Calculated properties

## Ti$_3$SiC$_2$ (#194)
r²SCAN results
crystal density: 4.51 g/cm³
cohesive energy per atom: 6.58 eV per atom
total DOS at the Fermi energy: 0.358 per eV per atom
measured: density = 4.48 g/cm³ (hexagonal MAX phase, theoretical density)

## TaFeAl (Imma)
r²SCAN results
crystal density: 10.21 g/cm³
E$_{hull}$ (compound itself excluded from the hull): 1 meV/atom
cohesive energy per atom: 5.72 eV per atom
total DOS at the Fermi energy: 0.48 per eV per atom

## TiScLa$_2$Ge$_2$ (#71)
r²SCAN results
crystal density: 5.70 g/cm³
E$_{hull}$ (compound itself excluded from the hull): 25 meV/atom
cohesive energy per atom: 4.82 eV per atom
total DOS at the Fermi energy: 0.62 per eV per atom

## LiScSe2 (R-3m)
r²SCAN results
crystal density: 4.22 g/cm³
E$_{hull}$ (compound itself excluded from the hull): -65 meV/atom
cohesive energy per atom: 4.50 eV per atom

## Pt$_2$MgSr$_2$ (#71)
r²SCAN results
crystal density: 7.94 g/cm³
E$_{hull}$ (compound itself excluded from the hull): 9 meV/atom
cohesive energy per atom: 4.16 eV per atom
total DOS at the Fermi energy: 0.44 per eV per atom

## Ru$_3$Ta$_2$Te (#139)
r²SCAN results
crystal density: 11.01 g/cm³
E$_{hull}$ (compound itself excluded from the hull): 95 meV/atom
cohesive energy per atom: 6.50 eV per atom
total DOS at the Fermi energy: 0.14 per eV per atom

## MgZn8As2Se4S2 (Imm2)
r²SCAN+rVV10 results
crystal density: 4.92 g/cm³
E$_{hull}$ (compound itself excluded from the hull): 78 meV/atom
cohesive energy per atom: 2.94 eV per atom

## Zr$_2$Te$_3$ (#148)
r²SCAN+rVV10 results
crystal density: 6.62 g/cm³
E$_{hull}$ (compound itself excluded from the hull): 2 meV/atom
cohesive energy per atom: 4.97 eV per atom
total DOS at the Fermi energy: 0.43 per eV per atom

## La3ScZrN5 (P2/m)
r²SCAN results
crystal density: 6.72 g/cm³
cohesive energy per atom: 6.20 eV per atom
total DOS at the Fermi energy: 0.164 per eV per atom

## Pd3S8 (R-3)
r²SCAN results
crystal density: 4.74 g/cm³
E$_{hull}$ (compound itself excluded from the hull): 57 meV/atom
cohesive energy per atom: 3.49 eV per atom
total DOS at the Fermi energy: 0.39 per eV per atom

## beta-AgI
r²SCAN results
crystal density: 5.48 g/cm³
E$_{hull}$ (compound itself excluded from the hull): -82 meV/atom
cohesive energy per atom: 2.37 eV per atom
measured: density = 5.68 g/cm³ (iodyrite); AgI (phase not stated): cohesive energy = 2.36 eV per atom

## ReSc$_6$N$_8$ (#225)
r²SCAN results
crystal density: 5.37 g/cm³
E$_{hull}$ (compound itself excluded from the hull): 83 meV/atom
cohesive energy per atom: 6.34 eV per atom
total DOS at the Fermi energy: 0.24 per eV per atom

## Pd$_4$S (#139)
r²SCAN results
crystal density: 9.55 g/cm³
E$_{hull}$ (compound itself excluded from the hull): 67 meV/atom
cohesive energy per atom: 4.02 eV per atom
total DOS at the Fermi energy: 0.65 per eV per atom
measured: Pd4S (P-421c): density = 10.27 g/cm³ (single crystal, 298 K)

## AlCoNb (#62)
r²SCAN results
crystal density: 6.97 g/cm³
E$_{hull}$ (compound itself excluded from the hull): 86 meV/atom
cohesive energy per atom: 5.28 eV per atom
total DOS at the Fermi energy: 0.58 per eV per atom

## NiIrAs2Se2 (Pc)
r²SCAN results
crystal density: 8.85 g/cm³
E$_{hull}$ (compound itself excluded from the hull): 27 meV/atom
cohesive energy per atom: 4.19 eV per atom
total DOS at the Fermi energy: 0.17 per eV per atom

## LiBC (#194)
r²SCAN+rVV10 results
crystal density: 2.18 g/cm³
E$_{hull}$ (compound itself excluded from the hull): -88 meV/atom
cohesive energy per atom: 5.65 eV per atom

## Rb2Na2Bi2Ge2O7(CO3)2 (C2)
r²SCAN results
crystal density: 4.95 g/cm³
E$_{hull}$ (compound itself excluded from the hull): 28 meV/atom
cohesive energy per atom: 4.67 eV per atom

## 1T-HfS$_2$ (#164)
r²SCAN+rVV10 results
crystal density: 6.00 g/cm³
E$_{hull}$ (compound itself excluded from the hull): -87 meV/atom
cohesive energy per atom: 6.09 eV per atom
measured: density = 6.03 g/cm³ (hexagonal, theoretical density)

## CaSiTe$_3$ (#148)
r²SCAN+rVV10 results
crystal density: 4.68 g/cm³
E$_{hull}$ (compound itself excluded from the hull): 165 meV/atom
cohesive energy per atom: 3.56 eV per atom
total DOS at the Fermi energy: 0.68 per eV per atom

## InAu$_3$Sb$_2$ (#139)
r²SCAN results
crystal density: 11.32 g/cm³
E$_{hull}$ (compound itself excluded from the hull): 30 meV/atom
cohesive energy per atom: 3.06 eV per atom
total DOS at the Fermi energy: 0.38 per eV per atom

## Bi$_3$SBr$_7$ (#156)
r²SCAN+D4 results
crystal density: 5.41 g/cm³
E$_{hull}$ (compound itself excluded from the hull): 14 meV/atom

## TaHf$_2$Si$_2$ (#127)
r²SCAN results
crystal density: 11.54 g/cm³
cohesive energy per atom: 6.84 eV per atom
total DOS at the Fermi energy: 0.312 per eV per atom

## Al$_4$Ga$_2$Mg$_2$O$_{11}$ (#12)
r²SCAN results
crystal density: 4.38 g/cm³
E$_{hull}$ (compound itself excluded from the hull): 134 meV/atom
cohesive energy per atom: 5.71 eV per atom

## SnNi$_6$Te$_2$ (#107)
PBEsol results
crystal density: 9.06 g/cm³
E$_{hull}$ (compound itself excluded from the hull): 6 meV/atom
total DOS at the Fermi energy: 0.59 per eV per atom